Simulation summary

With DFT (r2SCAN), we obtain for EuCoO₃ perovskite an E_form of -2.3 eV per atom.
Calculations on ZnMnO2 (space group Pna21) with PBE+U yield an E_form of -1.9 eV per atom.
Calculations on RbSiF₅ (space group #7) with PBE0 yield an E_form of -3.3 eV per atom.
Calculations on (S₃Br₃)(AsF₆) (space group #1) with r2SCAN+D4 yield an E_form of -1.3 eV per atom.